Calculated properties

anti-K2NiF4-type Ca4P2O / r2SCAN+rVV10 / static dielectric constant: 23.8
hexagonal NaPbF3 [P6322] / PBEsol / E_f: -2.42 eV atom⁻¹